Simulation summary

Q: What does r²SCAN+D3(BJ) give for ordered VS1.25Te0.75 in P3m1?
A: The density of states within about 0.4 eV of the Fermi energy is 0.616 states/eV per atom, the spin polarization near E_F is 71.68 % and the largest atomic spin magnetic moment is 1.318 Bohr magnetons.

Q: What does MGGAC give for Nb2VCu2 in Fmmm?
A: The density of states within about 0.4 eV of the Fermi energy is 0.636 states/eV per atom.

Q: What does DFT (r2SCAN) give for CaCoLa2Ni in Pm?
A: The density of states within about 0.4 eV of the Fermi energy is 0.915 states/eV per atom, the max. Γ phonon freq. (computed cell) is 169.6 cm^-1 and the mixing enthalpy with respect to Cmmm CaLa2Ni2 and Cmmm CaLa2Co2 is 12.79 meV atom⁻¹.

Q: What does hybrid DFT (HSE06) give for Mg4La5Y3 in I4/mmm?
A: The density of states within about 0.4 eV of the Fermi energy is 0.989 states/eV per atom and the mixing enthalpy with respect to P4/mmm MgLa2 and P4/mmm MgY2 is 0.122 meV atom⁻¹.

Task: estimate the DFT (LDA) result for PdSeTe in P21/c (uniaxial strain ε = +0.8% along [010]).
Answer: density of states within about 0.4 eV of the Fermi energy 0.528 states/eV per atom

Q: What does optB88-vdW give for AuBrCl3K2 in Amm2 (remark: doubtful: a missing or small moment may come from starting with too little spin, or none)?
A: The density of states within about 0.4 eV of the Fermi energy is 0.324 states/eV per atom.

Q: What does DFT-PBEsol give for AgCaCuSi2 in F222?
A: The density of states within about 0.4 eV of the Fermi energy is 0.308 states/eV per atom and the max. Γ phonon freq. (computed cell) is 442.4 cm^-1.

Q: What does DFT (r2SCAN) give for NbO2 in Cm?
A: The density of states within about 0.4 eV of the Fermi energy is 0.438 states/eV per atom.